Simulation summary

| formula | space group | functional | magnetic moment [μB/atom] |
|---|---|---|---|
| LiBiO3 | R-3 | r²SCAN | 0.00 |
| Rb4CdO3 | Cc | r²SCAN | 0.00 |
| CsCl-type IrGa | Pm-3m | GGA-PBE | 0.00 |
| Os2Ir2Pt | P3m1 | r²SCAN | 0.00 |
| Tl2SrXeS2 | P-3m1 | rev-vdW-DF2 | 0.00 |
| Ir3Au2B2 | P-4m2 | r²SCAN | 0.00 |
| LaCo4B4 | P42/n | r²SCAN | 0.33 |
| LaIr3B2 | C2/m | r²SCAN | 0.00 |